DFT results

an interstitial N2 in amorphous InGaZnO_x (In:Ga:Zn = 1:1:2) (void-adjacent site where it sits as molecular N2 in charge state 0, neither N bonded to a metal, E_F at the CBM, relative to N2 gas) was studied in HSE06 (relaxed in HSE06) (remark: a learned potential made the glass; not checked against measurements; without dispersion; one site in one model), where its formation energy (charge 0) equals 1.14 eV.

the Mo(111) slab with a single As-for-Mo substitution at 0.7 Å depth was studied in BEEF-vdW on rescaled rev-vdW-DF2 geometries (remark: the same calculation in rev-vdW-DF2 missed its lab check on pure metals), where its substitution energy (As taken from gaseous AsH3 minus 3/2 H2, Mo returned to solid Mo) equals -1.72 eV and its segregation energy (from the like site 5.2 Å deep, negative if this site is favored) equals -1.73 eV.